Computed values

MgZn2BeTe4 (space group I-4) / DFT-r2SCAN / calculated band gap 2.4 eV
FeIn2Si (space group P4/nmm) / DFT-r2SCAN / magnetization M 0.0 μ_B/atom